Calculated properties

[r²SCAN] ZnGaInO₄ (P2/m, #10), F at an interstitial site adjacent to an Al-on-Ga substitution (Fᵢ–Al_Ga), ordered-cation model, N↑ − N↓ equivalent to 1 μB at q = 0 and 0 μB at q = -1 (remark: such values missed their lab check): effective mode energy in charge state 0, one-dimensional 0/-1 configuration coordinate = 23 meV, ΔE_rel at q = -1, initial geometry q = 0 = 0.48 eV, Huang–Rhys factor in charge state -1, starting from the geometry of charge state 0 = 12, effective mode energy in charge state -1, one-dimensional 0/-1 configuration coordinate = 27 meV, 0 K emission peak width (FWHM) for capture of a CBM electron by the 0 charge state = 0.37 eV
[HISS] monoclinic HfO2 (P21/c), F on O's site next to Lu on Hf's site, on the O site with 3 Hf neighbours at a mean 2.08 Å, net spin 1 μB at charge +1 and 0 μB at charge 0 (remark: such values missed their lab check): effective mode energy in charge state +1, one-dimensional +1/0 configuration coordinate = 26 meV, ΔE_rel at q = 0, initial geometry q = +1 = 1.49 eV, Huang–Rhys factor in charge state 0, starting from the geometry of charge state +1 = 46, effective mode energy in charge state 0, one-dimensional +1/0 configuration coordinate = 28 meV, 0 K emission peak width (FWHM) for capture of a CBM electron by the +1 charge state = 0.55 eV
[r²SCAN] ordered Hf₀.₅Zr₀.₅O₂ (Pc, #7), O-site vacancy adjacent to a Mg-on-Hf substitution (V_O–Mg_Hf), O site, 2 Hf + 1 Zr neighbours at a mean 2.11 Å, net moment 0 μB at charge +2 and 1 μB at charge +1 (remark: one charge is never the lowest (negative U); one vibration describes it poorly; such values missed their lab check): effective mode energy in charge state +2, one-dimensional +2/+1 configuration coordinate = 57 meV, effective mode energy in charge state +1, one-dimensional +2/+1 configuration coordinate = 26 meV